Calculated properties

## ferroelectric LiNbO$_{3}$, point defect Cd$_\text{Li}$
HSE06 results
Cd–O nearest-neighbour bond length for charge +1: 2.15 Å
displacement of Cd from the lattice site in charge state +1: 0.24 Å
Cd–O nearest-neighbour bond length for charge 0: 2.15 Å
displacement of Cd from the lattice site in charge state 0: 0.20 Å